According to r²SCAN, O12RuY7 in No. 2 (far pair) has a shortest Ru–Ru distance of 5.246 angstrom.